Simulation summary

We ran DFT-PBE on AlAuMo2O8 [P2, No. 3] and found that its calculated density is 6.554 g cm⁻³, its mean nearest-neighbour distance is 1.884 angstrom, its lattice parameter a is 4.717 angstrom, its lattice parameter b is 5.792 angstrom, its c-axis length is 5.044 angstrom and its conventional-cell β is 90.88 °.
When Au4IN [I-4m2, No. 119] is calculated with DFT-r2SCAN, the calculated density is 12.88 g cm⁻³, the mean nearest-neighbour distance is 2.239 angstrom, the lattice parameter a is 7.307 angstrom, the c-axis length is 4.486 angstrom and the average distance from the I site to its 4 nearest neighbors is 2.854 angstrom.
When K2H2OS [Pm] is calculated with DFT-PBEsol, the calculated density is 1.855 g cm⁻³, the mean nearest-neighbour distance is 1.671 angstrom, the lattice parameter a is 3.949 angstrom, the lattice parameter b is 4.309 angstrom, the c-axis length is 6.839 angstrom and the conventional-cell β is 99.38 °.
We ran DFT-PBE on AlO6Sc3 [R3, No. 146] and found that its calculated density is 3.867 g cm⁻³, its mean nearest-neighbour distance is 1.990 angstrom, its lattice parameter a is 5.238 angstrom, its c-axis length is 13.98 angstrom and its average distance from the Sc site to its 6 nearest neighbors is 2.141 angstrom.